| Compound | Case | Functional | Remark | C 1s XPS peak position on a Fermi-referenced binding-energy scale calibrated with one measured line [eV] |
|---|---|---|---|---|
| O(2×2)/Ru(0001) surface with hcp-site O at 1/4 ML coverage | C atom (bonded to 3 C) of intact adsorbed Pt(MeCp)Me3, coverage 0.99 per nm² | PBEsol ΔSCF on r2SCAN+rVV10 geometries | its lab check passed, but had no case like this; partly dissociated, with a bond stretched by over 18% | 283.79 |